First-principles data

compound & case & functional & remark & stiffness coefficient C44 [GPa] & stiffness coefficient C55 [GPa] & stiffness coefficient C66 [GPa] \\
\hline
polar orthorhombic (Pca21) Hf0.5Zr0.5O2 with Er on 6.25% of the cation sites and compensating vacancies on 1.56% of the O sites & (111) film at +2% biaxial strain, one quasi-random Hf15Zr15Er2O63 cell, single domain, axis 1 the long one and 3 along the polarization as counted from fluorite & r²SCAN+rVV10 & not checked against measurements & 79 & 59 & 100 \\
Gd,Ce-codoped polar orthorhombic (Pca2_1) Hf0.5Zr0.5O2 with Gd on 6.25% and Ce on 3.12% of the cation sites and compensating vacancies on 1.56% of the O sites & fully relaxed (zero stress), one Zr15Hf14Gd2CeO63 SQS realization, single ferroelectric domain, Voigt axes 1 ∥ long lattice vector and 3 ∥ P counted from fluorite & HSE06 & not checked against measurements & 84 & 72 & 107 \\
ZrO2 (polar orthorhombic Pca2₁) doped with Dy on 12.5% of the cation sublattice and charge-balanced by vacancies on 3.12% of O sites & fully relaxed (zero stress), one Zr28Dy4O62 SQS realization, single ferroelectric domain, Voigt axes 1 ∥ long lattice vector and 3 ∥ P counted from fluorite & r2SCAN & not checked against measurements; a more distorted form of the stress-free polar phase is lower & 70 & 64 & 96 \\
polar o-HfO2 co-doped on the cation sublattice with In (12.5%) and Ta (12.5%) & fully relaxed (zero stress), one Hf24In4Ta4O64 SQS realization, single ferroelectric domain, Voigt axes 1 ∥ long lattice vector and 3 ∥ P counted from fluorite & HSE06 & not checked against measurements & 93 & 77 & 121 \\
Pca21-phase HfO2 with Zr on 75% of cation sites, the Zr dopants taking adjacent cation planes normal to the polar phase's c axis in succession & cell and ions relaxed to zero stress, Zr24Hf8O64 cell, single-domain state, 1 along the long axis, 3 along P measured from the fluorite phase & HSE06 & not checked against measurements & 92 & 86 & 126 \\
HfO2 (polar orthorhombic Pca2₁) doped with In on 6.25% of the cation sublattice and charge-balanced by vacancies on 1.56% of O sites & (001) thin film under -2% epitaxial strain, equal biaxial, one Hf30In2O63 SQS supercell, single-domain, Cartesian 1 along the longest lattice vector of the polar cell, 3 along +P with fluorite as the zero of polarization & r²SCAN+rVV10 & not checked against measurements & 95 & 100 & 142 \\
polar orthorhombic (Pca21) ZrO2 with Ca on 3.12% of the cation sites and Mo on 3.12% of the cation sites & stress-free, one quasi-random Zr30CaMoO64 cell, single domain, axis 1 the long one and 3 along the polarization as counted from fluorite & r²SCAN+rVV10 & not checked against measurements & 83 & 82 & 119 \\
polar orthorhombic (Pca21) Hf0.5Zr0.5O2 with Sn on 18.8% of the cation sites & stress-free, one quasi-random Hf13Zr13Sn6O64 cell, single domain, axis 1 the long one and 3 along the polarization as counted from fluorite & HSE06 & not checked against measurements & 89 & 39 & 104 \\